crystal; space group; case; functional; remark; result; experiment
Si: the Si(001) surface with 2 F added, structure 78b6b4; -; -; PBEsol; -; relative energy (starting structure = 0) 0.96 eV; -
rhombohedral sodium hexafluoroarsenate; No. 148; -; r2SCAN; -; computed band-gap energy 6.52 eV; -
RhPt4SnP; No. 123; -; r2SCAN; -; "ρ_calc 15.74 g/cm^3; E_coh 5.43 eV atom⁻¹; electronic density of states at the Fermi level N(EF) 0.134 per eV per atom"; -
SrPt2; No. 227; -; r2SCAN; -; "ρ_calc 13.27 g/cm^3; E_coh 5.33 eV atom⁻¹; electronic density of states at the Fermi level N(EF) 0.67 per eV per atom"; density = 13.65 g/cm³ (Cu2Mg type (C15))
beryllium-doped BAs with a dopant concentration of 10^18.8 cm⁻³, annealed at 575 °C after growth at 900 °C, an anion share of 0.5 and a hydrogen partial pressure of 10^−3 bar; -; -; r2SCAN; in holes, at the solubility limit; log10 of the maximum achievable doping in cm⁻³ 19.52; -
lithium aluminum oxide; No. 166; -; GW (G₀W₀@r2SCAN); -; computed band-gap energy 9.78 eV; -
KHf8Os6Au4(001) slab; No. 123; -; r2SCAN; -; surface energy 0.35 J/m^2; -
MoNiSi(210) slab; No. 62; -; RPBE; -; "RPBE adsorption energy of C 2.30 eV; RPBE adsorption energy of O -0.62 eV; RPBE adsorption energy difference E_ads(C) − E_ads(O) 2.92 eV"; -
strontium aluminum niobate; No. 164; -; r2SCAN; -; V/N 12.2 Å³/atom; -
K2SiF6; R-3m; -; r2SCAN; -; formation energy per atom -3.42 eV atom⁻¹; K2SiF6 (Fm-3m): formation enthalpy = -2956 kJ/mol (298 K)
Ba2CuMoO6; I4/mmm; neutral O vacancy; r2SCAN+U; -; vacancy-induced change in total magnetic moment 0.54 μ_B; -
LiPaO3(001) slab; No. 141; -; r2SCAN+rVV10; -; VBM depth below vacuum 4.95 eV; -